## BaLa₂In₂Se₇ (space group Pbam, orthorhombic)
revPBE+D3 results
cell volume per atom: 26.8 Å³ per atom